Computed values

low-density a-InGaZnO<sub>4</sub> containing one V_O, ρ = 4.75 g cm⁻³, simulation cell of 168 atoms, sample ID 7 | HISS (remark: a learned potential made the glass; not checked against measurements) | +2/0 transition level depth below the conduction band edge, from the global-minimum site of each charge state: 0.53 eV